Computed values

## Sn3Ge2Si (Imm2)
PBEsol results
heat of formation: 0.05 eV atom⁻¹

## MoN2V (#187)
MACE-MPA-0 (machine-learned potential) results
heat of formation: -0.65 eV atom⁻¹